DFT results

Crystal, Symmetry, System, Functional, "Distance from the W atom to its nearest neighbour, P (charge -1) [Å]", Displacement of the W atom from the lattice site (charge -1) [Å]
ordered In0.25Al0.75P, "P-43m, no. 215", "substitutional W impurity at the In site, ordered alloy", HSE06, 2.43, 0.01